Computed values

Zr6CoGa2 (P-62m) by DFT-PBE → lattice constant a 7.843 Å, lattice constant c 3.363 Å, density 6.913 g/cm³, mean distance to the nearest neighbour 2.769 Å
hexagonal AlB2 (P6/mmm, #191) by WC → lowest optical phonon at the zone centre (negative if imaginary) 305.9 cm⁻¹